Computed values

| Formula | Space group | Case | Theory | Valence band maximum below the vacuum level [eV] | lab value |
|---|---|---|---|---|---|
| WSSe | P-3m1 | sheet, 4 layers | vdW-DF-cx | 5.29 | - |
| rhombohedral ZnMgO2(11-20) slab | R-3m, no. 166 | 7.5 Å thick film | PBE0@PBE | 6.50 | - |
| zinc-blende GaN | F-43m | (110) surface, 11.1 Å film | MS2 | 5.90 | GaN (P63mc): ionisation energy = 7.5 eV (p-type; sum of electron affinity and band gap) |
| trigonal MgCaTe2(11-20) slab | P3m1, no. 156 | 11.8 Å thick film | GGA-PBEsol | 5.32 | - |